DFT results

Sb2TeSe2 (R-3m)
functional: QSGW with the vertex
bandgap E$_{g}$ (QSGW + vertex): 0.86 eV
E$_{g}$^dir (QSGW + vertex): 0.86 eV

orthorhombic La$_{3}$Ni$_{2}$Ga$_{2}$ (Pbcm, no. 57)
functional: r²SCAN
average vacancy-set energy: 1.05 eV

orthorhombic Ti$_{2}$NbAl (Cmcm, no. 63), (110)-oriented surface
functional: r²SCAN
work function Φ: 4.02 eV

hexagonal ScTe (scandium monotelluride) (P6$_{3}$/mmc, no. 194), (20$\bar{2}$3)-oriented surface
functional: r²SCAN
remark: perhaps lowered by a distortion
surface energy: 0.69 J m⁻²